K2ZnSb [R3m, no. 160] by r2SCAN → ratio of the second-greatest to the greatest of the three principal plasma energies 1, share of sunlight that a flat surface absorbs 70 %, transmittance of daylight through a film 200 nm thick 1 %, plasmonic quality −ε1/ε2 at 555 nm 0.00, reflectance at 555 nm 35 %, contrast of the reflectance between polarisations at 555 nm 14 points
Ca2Y3Zn2N5 [I4/mmm, no. 139] by r2SCAN → ratio of the second-greatest to the greatest of the three principal plasma energies 1, share of sunlight that a flat surface absorbs 68 %, transmittance of daylight through a film 10 nm thick 64 %, plasmonic quality −ε1/ε2 at 633 nm 0.00, reflectance at 633 nm 20 %, contrast of the reflectance between polarisations at 633 nm 5 points
SrNiH3 [P63/mmc, no. 194] by r2SCAN → ratio of the second-greatest to the greatest of the three principal plasma energies 0.67, share of sunlight that a flat surface absorbs 70 %, transmittance of daylight through a film 10 nm thick 58 %, plasmonic quality −ε1/ε2 at 633 nm 0.00, reflectance at 633 nm 22 %, mean ε2 of the transitions between bands from 800 to 2500 nm 5.3
TiWN2 [P4/mmm, no. 123] by r2SCAN → ratio of the second-greatest to the greatest of the three principal plasma energies 1, share of sunlight that a flat surface absorbs 13 %, transmittance of daylight through a film 10 nm thick 35 %, plasmonic quality −ε1/ε2 at 633 nm 3.38, reflectance at 633 nm 90 %, contrast of the reflectance between polarisations at 633 nm 2 points